DFT results

We ran r²SCAN on an O atom (bonded to 1 In and 3 Zn at 1.90 to 2.32 Å) in non-crystalline In-Zn oxide of metal composition In:Zn = 1:2 (defect-free, quenched sample 7) (remark: such values missed their lab check; a learned potential made the glass) and found that its quadrupole coupling C_Q of ¹⁷O is 3.11 MHz and its field-gradient asymmetry η is 0.67.
We ran r2SCAN ΔSCF on r2SCAN+rVV10 geometries on a Zr atom (in Cl3Zr; bonded to 3 Cl, and to 2 O of the surface) of reacted ZrCl4 (split into Cl3HOZr (with OH from the slab, on O) and Cl (on Ge)) on (OH + H)/Ge(100)-(2×1) (one pair per dimer, all OH on one side of the row) (coverage 0.78 per nm²) (remark: its lab check passed, but had no case like this; its calibration, in a metal, may not carry over; other products may be lower; less sure, as electrons probably drifted into a level that the hole pulls down; less sure for a transition metal in a compound) and found that its core-level Zr 3d5/2 binding energy (from the vacuum level of the adsorbate-free surface, calibrated to one measured line) is 186.84 eV.